Calculated properties

| crystal | space group | system | theory | remark | ΔE<sub>f</sub> [eV] |
|---|---|---|---|---|---|
| Ca2CdI6 | P-31m | neutral Ca interstitial, 27-atom cell, from the pure elements | MACE-MPA-0+D3(BJ) (machine-learned potential) | - | -1.24 |
| Al2FeBiO6 | R3 | neutral aluminum vacancy (site 2 of 2), 40-atom cell, chemical potentials of the pure elements | DFT (PBEsol) | not the ground state; doubtful | 7.18 |
| GeSi<sub>5</sub> | C2, monoclinic | neutral silicon antisite on the germanium site, 48-atom supercell, Ge-rich conditions | SevenNet-0 (machine-learned potential) | - | 0.04 |
| Pb<sub>7</sub>Se<sub>3</sub>Te<sub>4</sub> | Cm, monoclinic | neutral interstitial hydrogen, vs. pure elements, 42 atoms/cell | MACE-MPA-0 (machine-learned potential) | - | 0.84 |
| Ba<sub>3</sub>ScNb<sub>2</sub>O<sub>9</sub> | P-3m1, trigonal | neutral missing barium atom (site 2 of 2), vs. pure elements, 45 atoms/cell | hybrid DFT (HSE06) | doubtful: it includes the strain energy of another functional's geometry | 2.33 |
| Ba2SrPbSe4 | P2/m | neutral Pb-on-Se antisite (next to 3 Ba, 2 Pb and 1 Sr), 32-atom cell, from the pure elements | SevenNet-0 (machine-learned potential) | - | 2.90 |
| In<sub>3</sub>Ga<sub>4</sub>PAs<sub>6</sub> | R3m, rhombohedral | neutral gallium antisite on the indium site (site 1 of 3), vs. pure elements, 42 atoms/cell | PET-OMat-S (machine-learned potential) | - | -0.37 |
| Ge<sub>2</sub>SSe | - | neutral missing selenium atom in a sheet, vs. pure elements, 32 atoms/cell | DFT (r2SCAN) | doubtful: it includes the strain energy of another functional's geometry | 2.05 |